DFT results

Task: estimate the r2SCAN result for an O atom (bonded to 3 In and 1 Zn; 3.03 Å from the defect) at interstitial H (charge -1; as H on metal; nearest metals Zn at 1.7 Å, In at 1.8 Å, Ga at 2.5 Å, Zn at 3.3 Å and Zn at 3.3 Å) in amorphous InGaZnO₄ cooled from the melt at 270 K/ps (remark: such values missed their lab check; a learned potential made the glass; usually not the lowest form at this charge).
Answer: ¹⁷O quadrupole coupling C_Q (eQV_zz/h) 0.85 MHz and quadrupolar asymmetry parameter η_Q 0.85